First-principles data

Ir substituting for Pt in Ti₂Pt₂Pd intermetallic (P4/mbm) (1-in-12 replacement) was studied in PBEsol, where its density of states N(E) averaged over approximately E_F ± 0.4 eV equals 0.703 states/eV per atom.
The (112̄0) facet of Zr₂TiN (zirconium titanium nitride) (P6₃/mmc) (slab thickness = 4.8 Å) was studied in r2SCAN, where its specific surface energy equals 2.0 J m⁻².
The (112̄0) facet of CoNi₅ intermetallic (P6̄m2) (slab thickness = 6.1 Å) was studied in PET-OMat-S (machine-learned potential), where its specific surface energy equals 2.4 J m⁻².
Within PET-OMat-S (machine-learned potential), CaIrAu intermetallic (Imma) is found to have a polycrystalline shear modulus in the Voigt-Reuss-Hill approximation of 47.75 GPa, a Hill-averaged Young's modulus of 125.7 GPa, a Poisson's ratio ν_H in the Hill approximation of 0.316, a polycrystalline P-wave velocity of 3.826 km s⁻¹, an isotropic aggregate V_S of 1.985 km s⁻¹ and an elastic Debye temperature θ_D of 245.3 K.
The (001) facet of IrIn₂O₆ (iridium indium oxide) (Pnnm) (slab thickness = 13.1 Å) was studied in optB88-vdW (remark: doubtful: it includes the strain energy of another functional's geometry), where its specific surface energy equals 1.5 J m⁻².
The (0001) facet of Fe₃Pt intermetallic (P6₃/mmc) (slab thickness = 10.6 Å) was studied in HSE06 (remark: doubtful: it includes the strain energy of another functional's geometry), where its specific surface energy equals 1.7 J m⁻².
A (110) film of MoP (about 8 Å thick, with As for the outermost P) was studied in HSE12, where its computed band gap equals 0.0 eV.
Within rMS-RPBEl, a neutral N vacancy (next to 3 Ge and 1 Zr) in Zr3Ge3N8 (Imm2) (28-atom cell) is found to have a computed HOMO-LUMO gap of 0.000 eV.